formula, case, theory, remark, energy of the heaped or upright form less the flat-lying form [eV]
Cu6 adsorbed on CH3-terminated α-cristobalite SiO2(101) (4.9 Si-CH3/nm²), unreacted with the surface, r2SCAN+rVV10, this method missed its lab check; a lower flat form between the capping groups may have been missed, -0.63
supported Ir_4 cluster on hydroxylated α-Al2O3(0001) at a bridging-OH density of 15.3 nm⁻², unreacted with the surface, r2SCAN+rVV10, this method missed its lab check; the flat form isn't level, -0.67
Ti_5 cluster on monolayer WS2, unreacted with the surface, rev-vdW-DF2, the same calculation in r2SCAN+rVV10 missed its lab check; rests on an intact structure that is metastable against reacting with the surface, 0.11
clean distorted cubic TaN(100) surface with an adsorbed Ag_2 cluster, unreacted with the surface, RPBE, "the same calculation in r2SCAN+rVV10 missed its lab check; a soft, vacancy-free slab, unlike the real crystal", 0.64
Ti_4 cluster on monolayer MoS2, unreacted with the surface, rev-vdW-DF2, the same calculation in r2SCAN+rVV10 missed its lab check; rests on an intact structure that is metastable against reacting with the surface, 0.19
a 6-atom Nb cluster on bare TiN(100), unreacted with the surface, PBEsol, "the same calculation in r2SCAN+rVV10 missed its lab check; a larger cell may hold a lower, longer shape", 1.69
a 4-atom W cluster on monolayer WSe2, unreacted with the surface, PBEsol, the same calculation in r2SCAN+rVV10 missed its lab check, -1.16
In_4 cluster on the clean AlN(10-10) surface, unreacted with the surface, HSE06+D3(BJ)//r2SCAN+rVV10, the same calculation in r2SCAN+rVV10 missed its lab check, 0.76
a 4-atom Al cluster on Pt(111), unreacted with the surface, PBEsol, "the same calculation in r2SCAN+rVV10 missed its lab check; a larger cell may hold a lower, longer shape; rests on an intact structure that is metastable against reacting with the surface", 1.64
"a 5-atom Al cluster on Si(111), with one CH3 on each top Si atom", unreacted with the surface, r2SCAN+rVV10, this method missed its lab check; may include a change of the surface itself, 0.03
a 6-atom Sn cluster on W(110), unreacted with the surface, RPBE, "the same calculation in r2SCAN+rVV10 missed its lab check; a larger cell may hold a lower, longer shape", 1.19
cluster of 3 W atoms on a 1L h-BN sheet, unreacted with the surface, r2SCAN+rVV10, this method missed its lab check, 0.66
adsorbed Co cluster of size n = 6 on Ru(0001), unreacted with the surface, RPBE, the same calculation in r2SCAN+rVV10 missed its lab check, 0.99
a 5-atom Ta cluster on Ti(0001), unreacted with the surface, r2SCAN+rVV10, this method missed its lab check; the slab's magnetism may be an artefact, 1.29
Ru_6/Gr, unreacted with the surface, r2SCAN+rVV10, this method missed its lab check, -2.89
Cu_6 cluster on monolayer MoSe2, unreacted with the surface, r2SCAN+rVV10, this method missed its lab check, -0.23